r2SCAN run on Ca1 Mg1 P2 Sr1 in Cmc21, #36 finished: hole mass (harmonic mean over directions) = 0.512 m_e
HSE06 run on Mg4 Ni1 Rh3 in R-3m, #166, neutral vacant Rh site (VRh) (8-fold site), relative to the pure elements, supercell of 32 atoms (remark: doubtful: it includes the strain energy of another functional's geometry) finished: formation energy = 1.34 eV